DFT results

| compound | symmetry | case | functional | remark | result |
|---|---|---|---|---|---|
| WSi2 | I4/mmm | Fe migration by the vacancy mechanism, on W's site, paired with a vacancy of W, rich limits set by the pure elements or spontaneous vacancies, ignoring other compounds | RPBE on r2SCAN geometries | the same calculation in r2SCAN missed its lab check; may not be converged with the cell's size; an upper bound; diffusion in real samples may be far faster | activation energy of diffusion with equilibrium vacancies, W-rich 9.15 eV; activation energy of diffusion with equilibrium vacancies, Si-rich 8.24 eV |
| Q³ α-cristobalite SiO2(101) surface (4.9 SiOH nm⁻²) | - | band of the O-H stretch of OH bonded to Si (mixed with the O-H stretch of weakly hydrogen-bonded OH bonded to Si; the lower in wavenumber of 2 such; one mode per cell) at the reacting site before the step La-O-H* + HfCl4 → La-O-HfCl3* + HCl (earlier: LaCp3 binds at O-H and loses Cp as CpH, then H2O replaces the grafted group's Cp with OH, releasing CpH (twice)), computational cell 1.6 nm² in area | DFT (PBEsol) | other bonds also changed, which the equation doesn't show | ⟨d⟩ of the stretching bonds 0.976 angstrom |